Compound, Space group, Functional, Volume [Å³ per atom]
GeSi5C5Sn, Pm, SevenNet-l3i5 (machine-learned potential), 12.6